Task: estimate the GGA-PBE result for Pd<sub>3</sub>Ru<sub>3</sub>GeSi<sub>2</sub> [P-6, #174].
Answer: magnetic moment 0.1 Bohr magnetons per atom

Q: What does WC give for Pd2Co7Sn3 [P3m1]?
A: The magnetic moment is 0.8 Bohr magnetons per atom.